Calculated properties

We ran DFT-r2SCAN on the (11$\bar{2}$0) surface of sodium hydrogen fluoride [R$\bar{3}$m, no. 166] and found that its surface energy is 0.35 J/m2.

We ran DFT-r2SCAN on TiTa$_{3}$O$_{8}$ [Immm, no. 71] and found that its formation energy is -2.98 eV/atom.

We ran DFT-r2SCAN on LaMn$_{2}$Ge$_{2}$H [I4mm, no. 107] and found that its density is 6.50 g/cm³, its energy above competing phases is 69 meV/atom, its cohesive energy is 3.90 eV/atom and its states at Fermi level is 0.18 per eV per atom.

We ran r²SCAN+rVV10 on CuSc2O3(TeO3) [Pca21] and found that its formation energy is -2.37 eV/atom.

We ran DFT-r2SCAN on La$_{3}$MnBi$_{5}$ [P6$_{3}$/mcm, no. 193] and found that its density is 9.22 g/cm³, its energy above competing phases is 59 meV/atom, its cohesive energy is 3.76 eV/atom and its states at Fermi level is 0.39 per eV per atom.

We ran r²SCAN+rVV10 on caesium telluride [P6$_{3}$/mmc, no. 194] and found that its density is 3.86 g/cm³, its energy above competing phases is 149 meV/atom and its cohesive energy is 2.46 eV/atom. Experimentally, Cs2Te (Pnma) has a density of 4.3 g/cm³ (pycnometric).

We ran DFT-r2SCAN on Ru$_{2}$MnAl [Fm$\bar{3}$m, no. 225] and found that its largest atomic moment is 2.97 μB, its magnetisation is 0.00 T, its size of the spin polarisation at Fermi level is 0.00 % and its lead of parallel spins over the best other order is -68 meV per magnetic atom.

We ran DFT-r2SCAN on Cs$_{2}$NaBi [Cmcm, no. 63] and found that its formation energy is -0.51 eV/atom.

When BiCr$_{2}$O$_{5}$ [P2$_{1}$/c, no. 14] is calculated with DFT-r2SCAN, the density is 6.95 g/cm³ and the cohesive energy is 4.92 eV/atom.

We ran r²SCAN+rVV10 on Ga$_{2}$MoO$_{6}$ [Pbcn, no. 60] and found that its formation energy is -2.09 eV/atom.

We ran DFT-r2SCAN on BiGaO$_{3}$ [P6$_{3}$/mmc, no. 194] and found that its density is 8.07 g/cm³, its energy above competing phases is 162 meV/atom and its cohesive energy is 4.27 eV/atom.

We ran r²SCAN+rVV10 on Sn(OH)Br [P$\bar{4}$2$_{1}$c, no. 114] (non-spin-polarized) and found that its volume is 19.2 Å³/atom.

We ran DFT-r2SCAN on Cs$_{2}$Ba$_{2}$Te$_{3}$ [I4/mmm, no. 139] and found that its electronic permittivity by r2SCAN is 4.27.

When HfTiCrMn$_{3}$ [P6$_{3}$mc, no. 186] is calculated with DFT-r2SCAN, the net magnetic moment is 0.61 μB/atom.

We ran r²SCAN+rVV10 on ScTaO3S [P4/nmm] and found that its net magnetic moment is 0.00 μB/atom.

When KSbSeS [P2$_{1}$/m, no. 11] is calculated with vdW-DF3-opt2, the density is 3.91 g/cm³ and the energy above competing phases is 30 meV/atom.

We ran DFT-r2SCAN on MnFeGa$_{2}$ [I$\bar{4}$m2, no. 119] and found that its net magnetic moment is 1.39 μB/atom.

When ScB3S6 [P2/m] is calculated with r²SCAN+rVV10, the net magnetic moment is 0.00 μB/atom.

When Cr(BF$_{4}$)F$_{2}$ [P$\bar{1}$, no. 2] is calculated with r²SCAN+U, the density is 3.11 g/cm³ and the energy above competing phases is 23 meV/atom.

We ran DFT-r2SCAN on CuIr$_{2}$O$_{5}$ [P6$_{3}$/mmc, no. 194] and found that its formation energy is -0.61 eV/atom.

When SrRh2Se4 [R-3m] is calculated with DFT-r2SCAN, the density is 6.39 g/cm³, the energy above competing phases is 206 meV/atom and the cohesive energy is 4.09 eV/atom.

We ran r²SCAN+rVV10 on Zn$_{11}$Sn$_{3}$Ge$_{4}$Sb$_{2}$Te$_{10}$ [I$\bar{4}$m2, no. 119] and found that its volume is 28.3 Å³/atom.

When the (111) surface of AgScS$_{2}$ [C2, no. 5] is calculated with DFT-r2SCAN (remark: may be polar), the surface energy is 0.50 J/m2.

When Ba$_{8}$V$_{7}$O$_{22}$ [C2/m, no. 12] is calculated with r²SCAN+U, the shear modulus is 45 GPa and the Young's modulus is 116 GPa.

We ran DFT-r2SCAN on Cd$_{2}$InSbTe$_{2}$ [Imm2, no. 44] and found that its formation energy is -0.44 eV/atom.

We ran DFT-r2SCAN on Mg2HgO3 [R-3m] and found that its volume is 11.8 Å³/atom.

We ran the RPA on a second structure type (on r²SCAN's orbitals) on SrHgS$_{2}$ [R$\bar{3}$m, no. 166] and found that its relative energy of the chalcopyrite form by the RPA is 109 meV per atom and its absolute RPA energy difference from the chalcopyrite form is 109 meV per atom.

When the (120) surface of KFe$_{4}$N$_{4}$ [I4/m, no. 87] is calculated with DFT-r2SCAN, the surface energy is 0.77 J/m2.

When Fe4Be23B4 [R-3m] is calculated with DFT-r2SCAN, the formation energy is -0.07 eV/atom.

When the (02-21) surface of CsZr3F13 [R-3m] is calculated with r²SCAN+rVV10 (remark: perhaps lowered by a distortion), the surface energy is 0.43 J/m2.

When GeTe [R3m] is calculated with vdW-DF-cx, the formation energy is -0.02 eV/atom. In experiments on GeTe (trigonal, R3m), the formation enthalpy is -48.5 kJ/mol, or -0.251 eV/atom (298 K).

When TaCr$_{2}$AlC$_{2}$ [P6$_{3}$/mmc, no. 194] is calculated with DFT-r2SCAN, the shear modulus is 113 GPa and the Young's modulus is 280 GPa.